First-principles data

bare Rh(111) slab, surface Rh atom (bonded to 9 Rh, and to Cl of the adsorbate; 0.1 Å above the adsorbate-free surface's top heavy atom; one of 4 alike) beside intact adsorbed Si2Cl6, coverage 1.01 × 10¹⁴ cm⁻²; r²SCAN ΔSCF on r²SCAN+rVV10 geometries (remark: its lab check passed, but had no case like this; at best metastable, as a reacted form is lower); core-level Rh 3d5/2 binding energy (from the Fermi level, calibrated to one measured line) 306.90 eV; core-level Rh 3d5/2 binding-energy shift (relative to the substrate's own line) -0.32 eV; initial-state part of the Rh 3d5/2 shift (relative to the substrate's own line) -0.39 eV; final-state (screening) part of the Rh 3d5/2 shift (relative to the substrate's own line) 0.07 eV